Simulation summary

compound; symmetry; system; functional; remark; result
BaCu2S2; I4/mmm; +1.5% uniaxial strain along [110]; r2SCAN; doubtful: the differences between the cells may be largely numerical noise or rounding; lowest zone-center optical phonon frequency (negative if imaginary) 67.54 cm⁻¹
Na₂MgBr₂Cl₂; I4/mmm; -; PBEsol; -; "lowest zone-center optical phonon frequency (negative if imaginary) -56.88 cm⁻¹; ε∞ (isotropic average) 2.913; orientationally averaged refractive index in the long-wavelength limit 1.707; optical birefringence (extraordinary minus ordinary) 0.015"
Be4FeSn; F-43m; -; PBEsol; -; lowest zone-center optical phonon frequency (negative if imaginary) 198.8 cm⁻¹
WPtCu intermetallic; I4mm; -; PET-OMat-S (machine-learned potential); -; lowest zone-center optical phonon frequency (negative if imaginary) 138.9 cm⁻¹
Ca₂Sr₂SiGe; P-4m2; -; PET-MAD-S 1.6 (machine-learned potential); -; lowest zone-center optical phonon frequency (negative if imaginary) 52.94 cm⁻¹
C₂₂H₂F₁₀O₂Se₃; P-1; -; HSE06+D3(BJ); doubtful: the cell isn't fully relaxed; lowest zone-center optical phonon frequency (negative if imaginary) 17.80 cm⁻¹
chromium nickel germanide Cr₂NiGe; P4/mmm; -; PBEsol; -; lowest zone-center optical phonon frequency (negative if imaginary) 135.5 cm⁻¹
Ta₅Pd intermetallic; P4/mmm; -; EAM (force field); -; lowest zone-center optical phonon frequency (negative if imaginary) 69.53 cm⁻¹
Ta₂NbW₂V₄ intermetallic; C2/m; -; PET-OMAD-S (machine-learned potential); -; lowest zone-center optical phonon frequency (negative if imaginary) 97.13 cm⁻¹
LuYAsSb; R3m; -; HSE06; -; lowest zone-center optical phonon frequency (negative if imaginary) 102.3 cm⁻¹
MnCo₂In intermetallic; Fm-3m; -; HSE06; doubtful; lowest zone-center optical phonon frequency (negative if imaginary) 166.3 cm⁻¹
CuAuBiSn₂ intermetallic; P3m1; -; PET-OMat-S (machine-learned potential); -; lowest zone-center optical phonon frequency (negative if imaginary) 42.39 cm⁻¹